compound & system & theory & remark & result \\
\hline
α-cristobalite SiO$_2$(101) with single silanols (one OH per surface Si) at 4.9 per nm² & reaction O-GaEt2* + H2O → O-GaEt(OH)* + C2H6 (co-reactant's ligand exchange; following O-H* + GaEt3 → O-GaEt2* + C2H6; the grafted Ga is bonded to one O and one OH of the surface), slab model with a 1.63 nm² lateral cell & transition-state theory on RPBE//r2SCAN+rVV10 & r2SCAN+rVV10 missed its lab check on barriers & lg(k/s⁻¹), adsorbed state → TS, at 300 °C 2.4; lg(k/s⁻¹), adsorbed state → TS, at 400 °C 3.7 \\
β-Si$_3$N$_4$(0001) with mixed NH$_2$ (6.0 per nm²) and NH (6.0 per nm²) termination & reaction Hf-N-H* + WF6 → Hf-N-WF5* + HF (next cycle's ligand exchange; following N-H* + HfCl4 → N-HfCl3* + HCl and then N-HfCl3* + NH3 → N-HfCl2(NH2)* + HCl and then N-HfCl2(NH2)* + NH3 → N-HfCl(NH2)2* + HCl and then N-HfCl(NH2)2* + NH3 → N-Hf(NH2)3* + HCl; the grafted Hf is bonded to one N and two NH2 of the surface), slab model with a 1.50 nm² lateral cell & transition-state theory on HSE06-D3(BJ)//r2SCAN+rVV10 & r2SCAN+rVV10 missed its lab check on barriers; other bonds change too & log10 k (s⁻¹) for barrier crossing starting from an intermediate, 100 °C 1.5; log10 k (s⁻¹) for barrier crossing starting from an intermediate, 200 °C 4.1; log10 k (s⁻¹) for barrier crossing starting from an intermediate, 300 °C 5.7; log10 k (s⁻¹) for barrier crossing starting from an intermediate, 400 °C 6.9 \\
otherwise H-covered Si(001)-2×1 with unrebonded SB steps & reaction Si3H8(g) → Si2H5* + SiH3* (dissociative adsorption) at two neighbouring atoms of a step's edge (bare Si and bare Si), 4.73 nm² cell & transition-state theory on r2SCAN+rVV10 & this method missed its lab check on barriers; a spin crossing wasn't calculated & lg(k/s⁻¹), adsorbed state → TS, at 800 °C 9.2; lg(k/s⁻¹), adsorbed state → TS, at 1000 °C 9.6 \\
OH/H-terminated Ge(100)-(2×1), one of each per dimer, with all OH groups on the same side of the dimer row & reaction O-H* + BCl3 → O-BCl2* + HCl (first ligand exchange), slab model with a 1.28 nm² lateral cell & transition-state theory on ωB97M-V//r2SCAN+rVV10 & r2SCAN+rVV10 missed its lab check on barriers & lg(k/s⁻¹), adsorbed state → TS, at 100 °C 0.4; lg(k/s⁻¹), adsorbed state → TS, at 200 °C 3.2; lg(k/s⁻¹), adsorbed state → TS, at 300 °C 5.0; lg(k/s⁻¹), adsorbed state → TS, at 400 °C 6.3 \\
otherwise H-covered Si(001)-2×1 & reaction Br* + H* → HBr(g) (recombinative desorption) at the two atoms of one dimer (Ge-Br and Ge-H), 2.36 nm² cell & transition-state theory on ωB97M-V//r2SCAN+rVV10 with a CCSD(T) cluster correction & r2SCAN+rVV10 missed its lab check on barriers; the products lie above the transition state; the saddle may be that of another motion & log k (base 10, s⁻¹), 400 °C -1.2; log k (base 10, s⁻¹), 600 °C 2.4; log k (base 10, s⁻¹), 800 °C 4.6; log k (base 10, s⁻¹), 1000 °C 6.1 \\
clean Si(001)-2×1 & reaction Sn (second layer) + Si (top layer) → Sn (top layer) + Si (second layer) (direct exchange between the top two layers; the two bonded atoms swap places directly, with no adatom or vacancy to help), 2.36 nm² cell & transition-state theory on r2SCAN+rVV10 & not checked against measurements; a bare dimer is flat rather than buckled in some state & log k (base 10, s⁻¹), 400 °C 5.0; log k (base 10, s⁻¹), 600 °C 7.0; log k (base 10, s⁻¹), 800 °C 8.2; log k (base 10, s⁻¹), 1000 °C 9.0 \\
bare W(110) & reaction BCl3 → BCl2* + Cl* (dissociative adsorption), 1.13 nm² cell & transition-state theory on rev-vdW-DF2//r2SCAN+rVV10 & r2SCAN+rVV10 missed its lab check on barriers & lg(k/s⁻¹), adsorbed state → TS, at 100 °C 11.8; lg(k/s⁻¹), adsorbed state → TS, at 200 °C 12.1 \\
hydroxylated β-Ga$_2$O$_3$ substrate, (010) face, OH site density 5.8 nm^-2 (terminal) and 5.8 nm^-2 (bridging) & reaction O-H* + ZnMe2 → O-ZnMe* + CH4 (first ligand exchange), slab model with a 1.37 nm² lateral cell & transition-state theory on r2SCAN+rVV10 & this method missed its lab check on barriers & lg(k/s⁻¹), adsorbed state → TS, at 100 °C 9.9; lg(k/s⁻¹), adsorbed state → TS, at 200 °C 10.6; lg(k/s⁻¹), adsorbed state → TS, at 300 °C 11.0; lg(k/s⁻¹), adsorbed state → TS, at 400 °C 11.3 \\
H-covered 4H-SiC(000-1) & reaction H* + H* → H2(g) (recombinative desorption) at two neighbouring top atoms (C-H and C-H), 0.98 nm² cell & transition-state theory on rev-vdW-DF2//r2SCAN+rVV10 & r2SCAN+rVV10 missed its lab check on barriers; a spin crossing wasn't calculated & log k (base 10, s⁻¹), 1100 °C -0.6; log k (base 10, s⁻¹), 1350 °C 1.7; log k (base 10, s⁻¹), 1600 °C 3.5 \\
wurtzite ZnO(0001) with a bridging hydroxyl coverage of 5.6 OH/nm² & reaction O-H* + Sn(tBu)(NMe2)3 → O-Sn(tBu)(NMe2)2* + HNMe2 (first ligand exchange), slab model with a 1.08 nm² lateral cell & transition-state theory on r2SCAN+rVV10 & this method missed its lab check on barriers; the polar slab has an unscreened field & lg(k/s⁻¹), adsorbed state → TS, at 100 °C 11.3; lg(k/s⁻¹), adsorbed state → TS, at 200 °C 11.7; lg(k/s⁻¹), adsorbed state → TS, at 300 °C 11.9; lg(k/s⁻¹), adsorbed state → TS, at 400 °C 12.0 \\
bare GaN(10-10) & etch step *NH2 + *NH → *N + NH3(g) (NH3 forming from NH2 and a neighbouring NH; once the site has reacted with 3 HF), 0.99 nm² cell & transition-state theory on r2SCAN+rVV10 & not checked against measurements; the initial surface may have a lower form; the products lie above the transition state & log10 of the first-order rate constant (s⁻¹) for crossing the reaction barrier at 25 °C -37.0; log10 of the first-order rate constant (s⁻¹) for crossing the reaction barrier at 250 °C -15.1; log10 of the first-order rate constant (s⁻¹) for crossing the reaction barrier at 600 °C -3.4 \\
Pt(111), with a quarter layer of O in fcc hollows (2×2) & etch step *Pt + *OH + HF(g) → *Pt-F + H2O(g) (HF turning OH into H2O; once the site has reacted with 1 HF), periodic surface cell, 1.07 nm² in area & transition-state theory on r2SCAN+rVV10 & not checked against measurements; a lower path may exist; its electronic state is in doubt; the products lie above the transition state & log10 of the rate coefficient in s⁻¹ for crossing the activation barrier from the adsorbed state, 25 °C 11.3; log10 of the rate coefficient in s⁻¹ for crossing the activation barrier from the adsorbed state, 250 °C 11.9; log10 of the rate coefficient in s⁻¹ for crossing the activation barrier from the adsorbed state, 600 °C 12.2 \\
fivefold-coordinated site on the α-AlF$_3$ (01$\bar{1}$2) surface & ligand transfer F* + BCl3 → Cl* + BFCl2, which hands Cl to a top Al atom (originally bonded to 5 F), periodic surface cell, 1.92 nm² in area & transition-state theory on r2SCAN+rVV10 & this method missed its lab check on barriers; a lower path may exist; the products lie above the transition state; the saddle may be that of another motion & log10 of the rate coefficient in s⁻¹ for crossing the activation barrier from the adsorbed state, 150 °C 7.3; log10 of the rate coefficient in s⁻¹ for crossing the activation barrier from the adsorbed state, 250 °C 8.4; log10 of the rate coefficient in s⁻¹ for crossing the activation barrier from the adsorbed state, 350 °C 9.1 \\
hydroxylated monoclinic-phase HfO$_2$ (001), bridging OH site density 7.6 per nm² & reaction O-H* + O-Hf(NEtMe)3* → (O)2Hf(NEtMe)2* + HNEtMe (later ligand exchange; following O-H* + Hf(NEtMe)4 → O-Hf(NEtMe)3* + HNEtMe; the grafted Hf is bonded to two O and one OH of the surface), slab model with a 1.06 nm² lateral cell & transition-state theory on rev-vdW-DF2//r2SCAN+rVV10 & r2SCAN+rVV10 missed its lab check on barriers & log k (base 10, s⁻¹), 100 °C 8.4; log k (base 10, s⁻¹), 200 °C 9.4; log k (base 10, s⁻¹), 300 °C 10.0; log k (base 10, s⁻¹), 400 °C 10.4 \\